Computed values

## TiPd2 (I4/mmm), [100] axis strained uniaxially by -1.5%
MS2 results
electronic density of states near the Fermi level (within about 0.2 eV): 0.634 states/eV per atom
average Fermi velocity: 3.527 10⁵ m/s